crystal, space group, case, method, ionization potential (IP) [eV]
In3Al2N3P2 (010) surface, Cm, slab thickness = 3.6 Å, r²SCAN, 5.7
NaLiZnSe2 (001) surface, C2/m, slab thickness = 7.9 Å, HISS, 5.4
Sn2BiSbSe5 (010) surface, Cm, slab thickness = 11.7 Å, TM, 4.6
Ga6PAs5 (100) surface, C2, slab thickness = 6.0 Å, r²SCAN, 5.4
dicalcium silicate (Ca2SiO4), C2/c, "(001)-oriented surface, slab thickness = 8.9 Å", HSE, 7.5
cobalt phosphoselenide (CoPSe), Pca21, "(010)-oriented surface, slab thickness = 11.1 Å", HSE, 5.7
K2NaNbSe4, -, "(100)-oriented film, film thickness ~12 Å, plane indexed on the ordered lattice", HSE, 6.1
ordered Hg0.4Zn0.6Te (010) surface, Cm, slab thickness = 6.6 Å, GGA-PBEsol, 5.1